Computed values

- barium tantalum oxide (Ba4Ta2O9) in P6_3/m, No. 176: r2SCAN meta-GGA maximum phonon frequency 803 cm^-1, centroid of the phonon DOS 282 cm^-1, first-moment Debye temperature 540 K, widest gap in the phonon density of states 40 cm^-1, zero-point vibrational energy 52.4 meV per atom, cV(298 K) 0.293 J g⁻¹ K⁻¹
- LiCl·H2O in Cmcm, No. 63, holes: HSE06 + SOC max. power factor/τ (T = 300 K) 28 ×10¹⁰ W/(m K² s), max. power factor/τ (T = 600 K) 45 ×10¹⁰ W/(m K² s), max. power factor/τ (T = 900 K) 50 ×10¹⁰ W/(m K² s)
- Co(VO)2(PO4)2 in P2_1/c, No. 14: r2SCAN+U u_rms(Co) along a at 298 K 0.075 Å, root-mean-square displacement of cobalt atoms along b at 298 K 0.070 Å, rms vibrational amplitude of cobalt in the c direction at 298 K 0.082 Å, u_rms(V) along a at 298 K 0.061 Å, root-mean-square displacement of vanadium atoms along b at 298 K 0.065 Å, rms vibrational amplitude of vanadium in the c direction at 298 K 0.068 Å
- molybdenum oxide (MoO3) in Cmcm, No. 63, O 1s: HSE06 hybrid DFT EB referred to the valence-band maximum (VBM) 527.08 eV